Simulation summary

HSE06@PBE gives chalcopyrite MgSnP₂(1 1 0) surface (4.2 Å thick layer) an ionization energy of 6.14 eV.

DFT (PBE) predicts that ordered Zr₀.₅Ti₀.₅Si₂(1 1 0) surface in #22 (4.3 Å thick layer) has an average nearest-neighbor distance of 2.476 Å, a distance between the top and bottom atomic planes of the slab of 3.068 Å and a shortest interatomic contact of 2.398 Å.

PET-OMat-S+D3(BJ) (machine-learned potential) predicts that ordered Cd₀.₇₅Zn₀.₂₅Se₀.₅S₀.₅ in #25 has a volume of 25.3 A^3/atom.

DFT (PBEsol) gives Co2 P1(0 1 0) surface in #62 (6.9 Å thick layer) an E_surf of 2.45 J m⁻².

DFT (r2SCAN) gives Cd substituting for Li (9-fold site) in hexagonal Li3P in P63/mmc (under +2% of biaxial strain in the (0001) plane, 1 in 54) (remark: doubtful: it includes the strain energy of another functional's geometry) a substitution energy E_sub of 1.59 eV.

r²SCAN+rVV10 predicts that Al1 As1 Ti1(0 1 0) surface in #43 (6.7 Å thick layer) (remark: doubtful: it includes the strain energy of another functional's geometry) has an E_surf of 1.85 J m⁻².

DFT (PBEsol) gives Al2 Ga1 Lu1 O6 in #146 (remark: doubtful: it includes the strain energy of another functional's geometry) a formation energy from the elements of -2.82 eV/atom.

PBE0@PBE gives the (0001) surface of β-Si3N4 in P63/m (4.4 Å film) a calculated electronic band gap of 3.41 eV. In the lab, bulk Si3N4 (amorphous) shows a band gap of 5.0 eV (298 K).

r²SCAN+rVV10 predicts that MoAlB MAB phase(0 0 1) surface in #63 (9.3 Å thick layer) has a density of electronic states g(E) within roughly 0.2 eV on either side of the Fermi level of 0.403 states/eV per atom.

DFT-LDA predicts that α-NaFeO2-type KBiS₂ (remark: doubtful: it includes the strain energy of another functional's geometry) has a formation energy from the elements of -0.91 eV/atom.

PBE0 predicts that N_O (next to 1 W) in tetragonal WO₃ in #130 (dopant: N, 4.17%) (remark: doubtful: the cells may differ in a second way, such as a distortion that only some of them made, so their differences needn't come from the stated change) has a calculated largest gap near EF of 1.071 eV. Measurements on undoped WO3 (P21/c) find a band gap of 2.7 eV (indirect).

hybrid DFT (HSE06) gives a sheet of Si5C3 an ionization energy of 5.12 eV.

PET-OMat-S (machine-learned potential) gives ordered Ga₀.₅Al₀.₅P₀.₅Sb₀.₅ in #160 a volume of 25.5 A^3/atom.

DFT (PBE) gives the (001) surface of Al4GeO8 in C2/m (7.6 Å film) an ionization energy of 6.62 eV.

hybrid DFT (HSE06) gives Al1 Bi1 In1 Sb1(112̄0) surface in #160 (9.2 Å thick layer) an ionization energy of 4.80 eV.

r²SCAN+D3(BJ) gives a two-dimensional structure of ordered Hf₀.₄Zr₀.₆S₂ in #12 (2 ML) (remark: doubtful: differences from other cells or methods may come from unequal k-meshes, smearings or other settings) an electron band mass of 0.54 m_e.